Within GGA-PBEsol, Ca2Al3Si (space group R-3m) (wavelength: 633, thickness: 10) is found to have a CIELAB b* of 2, a C* value in CIELAB colour space of 2, a fraction of incident solar radiation absorbed by a flat surface of 37 %, a daylight transmittance at a film thickness of 10 nm of 18 %, a bandwidth of hyperbolic dispersion of 0.00 eV and a ΔR between polarizations at 633 nm of 4 points.
DyMg5CuAg3 (space group R3m) was studied in PBEsol, Reuss's bound at 300 K, where its bulk modulus in the Reuss approximation at room temperature calculated with the PBEsol functional equals 56.6 GPa.
Within r2SCAN with spin-orbit coupling, Hg2Sb2HBr (space group R3m) is found to have a bandgap computed using r2SCAN with SOC of 0.32 eV.
barium carbonate (BaCO3) (space group P63mc) was studied in r2SCAN meta-GGA, where its net magnetic moment μ equals 0.00 μB/atom.
NiAs2O6 (space group P-31m) was studied in r2SCAN+U, where its net magnetic moment μ equals 0.00 μB/atom.
SrMgIn8 (space group P4/m) was studied in r2SCAN, from the optical spectrum, where its Drude plasma energy ħω_p equals 5.70 eV.
Within r2SCAN+rVV10, Na2SnI4 (space group Cmcm) is found to have a theoretical Kane energy E_P of the lowest direct interband transition of 3.46 eV.
Cs2Na3(CN2)2(N3) (space group P1) was studied in r2SCAN meta-GGA, where its E_f equals -0.42 eV/atom.
CsTlO2 (space group R-3m) was studied in r2SCAN meta-GGA, where its cell volume per atom equals 18.3 Å3/atom.
Within r2SCAN meta-GGA, RaGaH3 (space group R3m) is found to have a theoretical band gap of 0.00 eV.
LiIO3 (space group P63) was studied in an optimally tuned hybrid (PBE-based), where its tuned fraction of short-range exact exchange equals 27.7 % and its spread of the WF selected for tuning equals 2.31 Å².
Within r2SCAN meta-GGA, Sm2AlGe2 (space group Immm) is found to have a crystallographic density D_x of 7.01 g/cc, an energy above the convex hull of competing phases of 30 meV per atom and a Fermi-level density of states of 0.64 per eV per atom.
ThRh2Ge2 (space group P4/nmm) was studied in r2SCAN meta-GGA, where its crystallographic density D_x equals 10.64 g/cc, its energy above the convex hull of competing phases equals -39 meV per atom, its cohesive energy equals 5.86 eV/atom and its Fermi-level density of states equals 0.59 per eV per atom.
Within a learned potential, harmonic, on a structure that the potential relaxed and DFT didn't, ZrTiTc (space group I4mm) is found to have a minimum optical mode frequency at Γ from a machine-learning force field (MLFF, imaginary modes negative) of 145 cm-1, a maximum phonon frequency at Γ from a machine-learned interatomic potential (no NAC) of 291 cm-1, a lowest vibrational wavenumber among modes that double the unit cell (machine-learned force field, negative when imaginary) of 56 cm-1, a wavenumber of the largest imaginary mode from a machine-learned force field (written as negative, 0 if absent) of 0 cm-1, an upper limit of the phonon spectrum predicted by an ML potential of 291 cm-1 and an average phonon frequency from a machine-learning interatomic potential of 167 cm-1.
Within r2SCAN+rVV10, KCu2NbS4 (space group P2) is found to have a cell volume per atom of 24.4 Å3/atom.
ThAu2 (space group P6/mmm) was studied in isotropic Eliashberg theory in PBEsol, where its superconducting transition temperature from isotropic Eliashberg theory equals 0.0 K.